First-principles data

r2SCAN+rVV10 run on ZnSbO3F (#71) finished: modulus of rigidity (G) = 77 GPa, Young's modulus (Y) = 202 GPa
r2SCAN run on Fe2GaB2 (#141) finished: D_calc = 7.38 g/cc, cohesion energy = 5.05 eV/atom, DOS at E_F = 0.21 per eV per atom